Calculated properties

Compound & Space group & System & Functional & Remark & Surface energy [J/m2] \\
\hline
copper tungstate (CuWO4) & P21/c & (001) slab, 7.9 Å thick & N12 & not the ground state; doubtful: it includes the strain energy of another functional's geometry & 0.61 \\
magnesium selenate (MgSeO4) & I-4 & (100) slab, 10.8 Å thick & GGA-PBEsol & - & 0.37 \\
calcium hafnate (CaHfO3) & R-3 & (0001) slab, 10.1 Å thick & GGA-PBEsol & - & 0.90 \\
InGa2As2Sb & I-4m2 & (100) surface, 10.5 Å film & DFT-LDA & doubtful: it includes the strain energy of another functional's geometry & 0.70 \\